crystal; space group; method; remark; bulk modulus B [GPa]
ordered ZnSi0.5Ge0.5P2; I-4; GGA-PBEsol; -; 88
SrCa3Au2P2; Cm; r2SCAN meta-GGA; -; 38
Cs5CuAs2; R-3m; PET-OMat-S+D3(BJ) (machine-learned potential); -; 16
Ti4NiPt3Ge4; P-43m; HISS; -; 181
Ca2IrPtSn4; Amm2; r2SCAN meta-GGA; -; 77
Sr2YScAg2S2Se4; C2/m; PET-OMat-S (machine-learned potential); -; 50
Cd6Se5Te; P31m; PET-OMAD-S (machine-learned potential); -; 49
Y4Cu4O4Se3S; I4mm; GGA-PBEsol; -; 94
RbKZnGe; Amm2; vdW-DF2; -; 13
PbMnBr4; P2/m; SevenNet-0+D3(BJ) (machine-learned potential); -; 17
Cu4Al3; R3m; EAM (force field); -; 151
YSc2H3I6; Cm; HSE06+D3(BJ); -; 34
ordered ScPd4ZnIn1.5Ga0.5; Immm; MACE-MPA-0 (machine-learned potential); doubtful: it relaxed to a cell whose proportions differ from the given one's by over 8%; 110
KRuO3; R-3m; GGA-PBEsol; -; 71
ordered In0.6Ga0.4As0.2Sb0.8; Imm2; MACE-MPA-0+D3(BJ) (machine-learned potential); -; 50
CuCdHgAlS4; I-4; PET-MAD-S 1.6 (machine-learned potential); -; 69
FeCo2Pt3Ni2; P4mm; GGA-PBEsol; -; 243
ZrNb2VN4; Imm2; MACE-MPA-0 (machine-learned potential); -; 266
Pd6Au5Al; Immm; MACE-MPA-0 (machine-learned potential); -; 142
WCo2Ni; I4/mmm; HSE06 hybrid DFT; -; 302
Ti2RhN; R-3m; GGA-PBEsol; -; 229
FeCo3Ni2; C2/m; GGA-PBEsol; -; 230
Cd3Hg2STe4; R3m; Stillinger-Weber (force field); -; 46
Sr2Ag6In; P-3m1; r2SCAN meta-GGA; -; 57
YRhAu2; I-4m2; GGA-PBEsol; -; 148
LiNbO3-type ZnSnO3; R3c; SevenNet-l3i5+D3(BJ) (machine-learned potential); -; 171
SrRhSn; P4/nmm; GGA-PBEsol; -; 52
AgZn4; Immm; PET-OMat-S (machine-learned potential); -; 73
K2CdCl4; C2/m; GGA-PBEsol; -; 17
HfIr5Al4; P4/mmm; GGA-PBEsol; -; 244
BaRhZn2; R3m; r2SCAN meta-GGA; -; 57
ordered Mg0.25Hg0.5Zn0.25Se; I-42m; PET-OMat-S (machine-learned potential); -; 45